Calculated properties

| Crystal | Space group | System | Method | (0/-1) level relative to the valence band maximum [eV] | (0/-1) level's depth below the conduction band minimum [eV] |
|---|---|---|---|---|---|
| HfO₂ | #29 | V_O, on the O site with 4 Hf neighbours at a mean 2.18 Å, net spin 0 μB at charge 0 and 1 μB at charge -1 | HSE06 | 5.34 | 0.75 |